ZrAl8C7 in R-3m | r2SCAN meta-GGA | net magnetic moment: 0.00 μB/atom